First-principles data

formula & system & theory & remark & bond length O-Ru [Å] & bond length O-Si (to the adsorbate) [Å] \\
\hline
Ru(0001) with one hcp-bound O atom per four top-layer Ru atoms (2×2 periodicity) & surface O atom (bonded to Ru, and to Si of the adsorbate; 0.8 Å above the adsorbate-free surface's top heavy atom) beside reacted SiH3(NEt2) (split into C4H11NSi (on O and Ru) and 2 × H (on Ru)), 0.99 nm⁻² coverage & r2SCAN+rVV10 & other products may be lower & 2.02 & 1.63 \\